First-principles data

KGd2ONI2 (Cmme) was studied in r2SCAN+rVV10, where its heat of formation equals -2.21 eV per atom.
Within r2SCAN, Fe2CoNiP8 (P1) is found to have a heat of formation of -0.43 eV per atom.
LiMgZnBeScSe5 (Pm) was studied in r2SCAN, where its heat of formation equals -1.33 eV per atom.
Sc3Zr6Hg4B16 (C2/m) was studied in r2SCAN, where its heat of formation equals -0.87 eV per atom.
Within HSE06, Rb3DySc2O6 (P63/mcm) is found to have a heat of formation of -2.75 eV per atom.
Within r2SCAN, Li6Zn6SbO4(AsO4)5 (P1) is found to have a heat of formation of -1.75 eV per atom.
Within r2SCAN, Ni8HgCdZn5Al2 (I4mm) is found to have a heat of formation of -0.28 eV per atom.
Within r2SCAN, Al2Zr2TaN6 (R-3m) (nonmagnetic calculation) is found to have a heat of formation of -1.42 eV per atom.
Within r2SCAN+rVV10, LiGdHg10Se4S8 (P1) is found to have a heat of formation of -0.47 eV per atom.
Ni(BF4)F (C2/c) was studied in r2SCAN+U+rVV10, where its heat of formation equals -2.70 eV per atom.
LaIr2Al9 (I41/amd) was studied in r2SCAN, where its heat of formation equals -0.64 eV per atom.
LiMg7GeV15O32 (Cm) was studied in r2SCAN+U, where its heat of formation equals -2.63 eV per atom.
LaI2Cl (Cmcm) was studied in r2SCAN+rVV10, where its heat of formation equals -2.10 eV per atom.
CuVO3 (R3c) was studied in r2SCANh, where its heat of formation equals -1.84 eV per atom.
NaTi5O8 (C2/m) was studied in r2SCAN, where its heat of formation equals -2.97 eV per atom.
GaAsO3 (P6322) was studied in r2SCAN+rVV10, where its heat of formation equals -1.70 eV per atom.
PdTi7Si16O46(O2) (P2) was studied in r2SCANh, where its heat of formation equals -2.95 eV per atom.
Within vdW-DF3-opt2, B2S3 (Cm) is found to have a heat of formation of -0.41 eV per atom. In the lab, B2S3 (phase not stated) shows a formation enthalpy of -240.6 kJ/mol (298 K).
Ba2PdO2Cl2 (I4/mmm) was studied in r2SCAN+rVV10, where its heat of formation equals -2.35 eV per atom.
ZnAlSbTe (Pmn21) was studied in r2SCAN, where its heat of formation equals -0.41 eV per atom.
Mg8Sn3Se14 (P2/c) was studied in r2SCAN+rVV10, where its heat of formation equals -1.08 eV per atom.
Li2Cu12Ni2Te15 (Pm) was studied in PBEsol, where its heat of formation equals -0.07 eV per atom.
Within r2SCAN+rVV10, Cs4GeTe4 (P-43n) is found to have a heat of formation of -1.02 eV per atom.
Within r2SCAN+rVV10, Cu2Ta3HS6 (P63/mcm) is found to have a heat of formation of -0.89 eV per atom.
KCu8Mg2InSi4Te4Se12 (Pm) (nonmagnetic calculation) was studied in r2SCAN, where its heat of formation equals -0.48 eV per atom.
Ta2Au2C (P-3m1) was studied in r2SCAN, where its heat of formation equals -0.40 eV per atom.
Within r2SCAN, TcSi22O44(SO4) (C2) is found to have a heat of formation of -2.80 eV per atom.
Ga2S3 (gallium(III) sulfide) (I-4) was studied in r2SCAN+rVV10, where its heat of formation equals -0.80 eV per atom. Experimentally, Ga2S3 (Cc) has a formation enthalpy of -122.8 kcal/mol (298 K).
LuBiS3 (C2/m) was studied in r2SCAN+rVV10, where its heat of formation equals -1.32 eV per atom.
FeRhIrGe (I-4m2) was studied in r2SCAN, where its heat of formation equals -0.29 eV per atom.
Pt8Pb (P-3m1) (nonmagnetic calculation) was studied in r2SCAN, where its heat of formation equals -0.02 eV per atom.
NiPtBe2 (Fm-3m) was studied in r2SCAN, where its heat of formation equals -0.65 eV per atom.